Within harmonic transition-state theory on rev-vdW-DF2, the reaction Ni(Cp)* → Ni(cyclo[CCHCHCHCH])* + H* on Al/Ni-terminated NiAl(110) precovered with 3.2 I per nm² (0.94 nm² cell) (remark: this method missed its lab check on clean surfaces' barriers; an adsorbate's ring lies on the surface, and has nearly left its metal; the barrier may be too high, as the path starts above the reactants' lowest state) is found to have a log₁₀(k_−1/s⁻¹), reverse step, per site with θ = 1 for each reacting adsorbate, T = 300 °C of 4.3.

Within r2SCAN+rVV10//rev-vdW-DF2, Al(CH3CH(CH2)CH3)3 adsorbed on Al/Sc-terminated Al3Sc(111) precovered with 15.3 Al per nm² (in-plane cell area 2.03 nm²) (remark: the same calculation in rev-vdW-DF2 missed its lab check on clean surfaces; the surface itself rearranges; an adsorbed state may be short-lived) is found to have an adsorption energy E_ads (negative = bound) of -1.18 eV and an adsorption energy difference from the bare surface (positive if weaker) of 0.41 eV.

Interstitial Pt in zinc-blende AlP in F-43m was studied in r2SCAN with HSE06 band edges (remark: a lower state may be missing; a charge may not be stable), where its highest stable charge state equals 2 e.

Within LAK on r2SCAN geometries, Mg-substituted 4H-SiC (P63mc, 6.25% of C atoms replaced, dopant density 3.0×10²¹ cm⁻³) (periodic array of neutral dopants, site beside 4 Si (quasi-cubic), at the undoped r2SCAN lattice, site symmetry 1, no spin-orbit coupling) (remark: not checked against measurements) is found to have a calculated E_g (undoped host) of 3.008 eV.

The Si(Sb)–V(Sb) pair in GaSb (charge 0, C1 symmetry, atom: the defect's Si, with 4 Ga as neighbours) was studied in DFT-r2SCAN, where its on-site force constant along the stiffest axis (all other atoms fixed) equals 11.7 eV/Å², its second-largest eigenvalue of the single-atom Hessian (all other atoms frozen) equals 11.0 eV/Å² and its on-site IFC (softest axis, other atoms fixed) equals 8.29 eV/Å².

the Si-N cleavage reaction in the SiN_x wet etch by aqueous H3PO4 (model cluster SiF3-NHSiH3) (4 additional explicit H₂O, etchant at 1 mol L⁻¹, associative reaction path) was studied in PBE0-D3(BJ)/SMD//B3LYP-D4 (remark: this method missed its lab check; the change with temperature is unreliable; another path, with a much lower barrier, may be taken instead; ωB97M-V's Si-N barriers are far below those from measured etch rates), where its log10(k_Eyring/s⁻¹) per bond at 80 °C with 1 mol/L etchant equals 6.6 and its log10(k_Eyring/s⁻¹) per bond at 160 °C with 1 mol/L etchant equals 7.3.

An O atom (bonded to 3 Ga at 1.82 to 1.91 Å) in amorphous In-Ga-O with In:Ga = 1:5 (quenched sample no. 7, free of defects) was studied in r2SCAN with semicore states (remark: such values missed their lab check; a learned potential made the glass), where its ¹⁷O NMR quadrupolar coupling parameter C_Q equals 4.73 MHz.

gaseous V(O)Me (name: methyloxovanadium) was studied in binary-encounter-Bethe (BEB) theory on G0W0 levels//ωB97X-D3(BJ) (remark: not checked against measurements), where its σ_ion (total, electron impact, 10 eV) equals 0.215 Å², its σ_ion (total, electron impact, 12 eV) equals 0.653 Å², its σ_ion (total, electron impact, 15 eV) equals 1.93 Å², its σ_ion (total, electron impact, 20 eV) equals 4.01 Å², its σ_ion (total, electron impact, 30 eV) equals 6.73 Å² and its σ_ion (total, electron impact, 50 eV) equals 8.91 Å².

Within DFT-r2SCAN, an extra Sn atom in amorphous Ti35Al15N50 (relaxed from the largest voids, mean over sites) (remark: not checked against measurements; a learned potential made the glass) is found to have a solution energy referenced to bulk Sn of 1.84 eV.

Within ωB97X-D3(BJ), the reactant complex of the gas-phase protolysis TaH3Cp2 + HCl → TaH3CpCl + CpH (calculated as a singlet) is found to have a d(Ta–C) for the bond broken by the reaction of 2.38 Å, a MBO(Ta–C) for the bond broken during the reaction of 2.06, a d(H–Cl) for the bond broken by the reaction of 1.32 Å, a MBO(H–Cl) for the bond broken during the reaction of 0.85, a distance between the Ta and Cl atoms that become bonded in the reaction of 4.01 Å and a tantalum-chlorine bond order from Mayer analysis for the bond that the reaction forms of 0.07.

Within HSE06 at r2SCAN's lattice, Li on In's site in bixbyite In2O3 in Ia-3 (charge 0, C2 symmetry, local vibrational mode: the highest of 3, mainly a stretch of O-O) (remark: its lab check passed, but had no case like this) is found to have a harmonic wavenumber for a supercell of 80 lattice sites with single-k-point sampling of 896 cm⁻¹.

gaseous GaHMe (name: hydrido(methyl)gallium) was studied in binary-encounter-Bethe (BEB) theory on G0W0 levels//ωB97X-D3(BJ) (remark: not checked against measurements), where its electron-impact ionization rate constant (Maxwellian EEDF, T_e = 2 eV) equals 4.9e-16 m³/s, its electron-impact ionization rate constant (Maxwellian EEDF, T_e = 3 eV) equals 2.8e-15 m³/s, its electron-impact ionization rate constant (Maxwellian EEDF, T_e = 5 eV) equals 1.4e-14 m³/s and its electron-impact ionization rate constant (Maxwellian EEDF, T_e = 10 eV) equals 6e-14 m³/s.

Carbon trapped by the molybdenum vacancy in MoP in P-6m2 (C coordinated by 3 P and 1 Mo) was studied in PBEsol on rescaled r2SCAN geometries (remark: not checked against measurements), where its binding energy of interstitial carbon to the vacancy excluding ZPE (positive for attraction) equals 1.69 eV and its C–vacancy binding energy (relative to interstitial C, positive for attraction, with r2SCAN ZPE correction) equals 1.65 eV.

The Mg(B)–Mg(B) pair in cubic BN (charge 0, spin 1, about C2v symmetry, nucleus: N with 2 B at 1.46 to 1.47 Å and 2 Mg at 1.86 Å, with the most spin) was studied in DFT-HSE06 (remark: probably depends on the cell's size; the sign means little, as η is near 1), where its e²Qq/h (¹⁴N) equals -3.25 MHz and its EFG asymmetry (V_xx − V_yy)/V_zz equals 0.90.

the reaction HCHO* → CH2* + O* on Mo(110) precovered with 2.9 (CH3)3CN per nm² (1.75 nm² cell) was studied in harmonic transition-state theory on optB88-vdW//rev-vdW-DF2 (remark: the same calculation in rev-vdW-DF2 missed its lab check on clean surfaces' barriers; any barrier to entering the layer is left out), where its log10 of the reactive sticking coefficient at 300 °C, neglecting site blocking by the layer equals 0.0.

Within HISS, an O vacancy near the interface of amorphous La2O3 on amorphous HfO2 (3.5 Å into the amorphous La2O3 from interface 1, at a site bonded to 4 La) (remark: one site in one model; the glass itself may hold the carrier; the defect moves or rebonds away from this site; includes a wider rearrangement of the stack; not converged with the cell's size; a lower structure may be missing; the same calculation in HSE06 missed its lab check) is found to have a Fermi level above the amorphous La2O3 VBM at which charge states +2 and 0 have equal formation energy of 4.68 eV.